An O atom (bonded to 1 In and 2 Ga; 2.72 Å from the defect) at interstitial H (charge -1; as H on metal; nearest metals Ga at 1.6 Å, In at 2.3 Å, Ga at 3.0 Å, In at 3.1 Å and Ga at 3.2 Å) in amorphous In-Ga mixed oxide with a molar In-to-Ga ratio of 1:5 was studied in r2SCAN meta-GGA (remark: such values missed their lab check; a learned potential made the glass; usually not the lowest form at this charge), where its ¹⁷O quadrupole coupling constant (C_Q) equals 5.74 MHz and its asymmetry parameter of the nuclear quadrupole interaction equals 0.34.
Within r2SCAN meta-GGA, an O atom (bonded to 1 Ga and 2 Zn; 2.42 Å from the defect) at an O vacancy (charge +2; the missing O was bonded to 2 Ga and 1 Zn; nearest metals Zn at 1.8 Å, Ga at 2.0 Å, Ga at 2.4 Å, Ga at 3.0 Å and Zn at 3.2 Å) in amorphous Ga-Zn mixed oxide with a molar Ga-to-Zn ratio of 1:1 (remark: such values missed their lab check; a learned potential made the glass) is found to have a ¹⁷O quadrupole coupling constant (C_Q) of 5.07 MHz and an asymmetry parameter of the nuclear quadrupole interaction of 0.75.
Within r2SCAN meta-GGA, an O atom (bonded to 1 In and 2 Ga; 3.41 Å from the defect) at an O vacancy with one H 2.1 Å away (charge -1; as H on metal; the missing O was bonded to 1 In and 2 Ga; the metals nearest to the vacant site are Ga at 1.4 Å, In at 1.7 Å, Ga at 2.5 Å, Ga at 3.4 Å and Ga at 3.4 Å) in amorphous In-Ga mixed oxide with a molar In-to-Ga ratio of 1:1 (remark: such values missed their lab check; a learned potential made the glass; the structure isn't a minimum in HSE06; metals trap two of the electrons, and in HSE06 such forms are almost never as stable as charge +1) is found to have a ¹⁷O quadrupole coupling constant (C_Q) of 2.95 MHz and an asymmetry parameter of the nuclear quadrupole interaction of 0.56.
An O atom (bonded to 1 In, 1 Ga and 1 Zn; 3.03 Å from the defect) at an O vacancy (charge +2; the missing O was bonded to 3 Ga; nearest metals Ga at 1.7 Å, Ga at 2.3 Å, Ga at 2.3 Å, Ga at 3.4 Å and Ga at 3.6 Å) in amorphous phase of In-Ga-Zn-O with 1:4:1 cation stoichiometry was studied in LAK on r2SCAN geometries (remark: such values missed their lab check; a learned potential made the glass), where its ¹⁷O quadrupole coupling constant (C_Q) equals 4.58 MHz.